{"formula": "La2PdCu3Al4", "sg": "P-4m2", "case": "Sn substituting for Al (site 1 of 3), 1 in 16", "xc": "mBEEF", "remark": "doubtful: it includes the strain energy of another functional's geometry", "energy of substitution [eV]": -0.29}